At the r²SCAN+rVV10//rev-vdW-DF2 level, *CH3CH2I → *CH2CH2I + *H over Ru(0001) (remark: the same calculation in rev-vdW-DF2 missed its lab check; the saddle is mainly another motion than the bond's breaking; a reactant or product has no intact minimum; further bonds break past the saddle) shows an ETS − EIS, with the adsorbed reactant as initial state of 0.13 eV and a TS energy vs. gas-phase reactant of -1.51 eV. According to optB88-vdW//rev-vdW-DF2, the reaction MoOF* → MoO* + F* on Mo(111) (remark: the same calculation in rev-vdW-DF2 missed its lab check) has an ETS − EIS, with the adsorbed reactant as initial state of 0.40 eV.